Computed values

formula & symmetry & system & theory & volume per atom [Å3/atom] \\
\hline
In₂GaP₂Sb & No. 119 & 1 GPa & PBEsol & 25.8 \\
Al3As3Si3SeS2 & P31m & - & SCAN+rVV10 & 23.0 \\
beta-niobium subcarbide & - & - & r²SCAN+SOC & 14.0 \\
ordered Mg₀.₂₅Cd₀.₂₅Hg₀.₅Se & No. 121 & [100] axis strained uniaxially by +1.6% & PET-OMAD-S+D3(BJ) (machine-learned potential) & 27.1 \\
Mg₂CuAlSe₄ & No. 121 & (100)-plane biaxial strain: -3% & AM05 & 23.3 \\
ordered Mg₀.₄Zn₀.₆S₀.₆Te₀.₄ & No. 160 & [11̄00] axis strained uniaxially by +2% & r²SCAN & 24.6 \\
ScCu₄Cd & No. 216 & - & TM & 14.0 \\
Zr₂RhGe & No. 11 & - & MS0 & 18.7 \\
ordered KCuSe₀.₅S₀.₅ & No. 12 & - & PET-MAD-S 1.6 (machine-learned potential) & 22.9 \\
gamma-indium(II) selenide & No. 160 & [112̄0] axis strained uniaxially by -2.4% & r²SCAN+D3(BJ) & 29.2 \\
RbCsO & No. 216 & - & r²SCAN & 28.4 \\
AuPd & No. 59 & - & vdW-DF3-opt1 & 16.0 \\
Pb2Sb2STe4 & R3m & - & rVV10 & 33.9 \\
ScTiRh & No. 129 & - & HSE06 & 17.7 \\
Rh₃Pd & No. 139 & - & rSCAN & 14.1 \\
In4P3Sb & Pmm2 & - & HISS+SOC & 27.2 \\